At the DFT-r2SCAN level, Ir5Ni (P4/mmm) shows an average DOS within approximately ±0.2 eV of the Fermi level of 0.935 states/eV per atom.
At the DFT-PBEsol level, Cu4GaAl3 (P4/mmm) shows an average DOS within approximately ±0.2 eV of the Fermi level of 0.269 states/eV per atom.